Simulation summary

1. V6O in No. 162: SCAN DOS within ~0.2 eV of E_F 1.349 states/eV per atom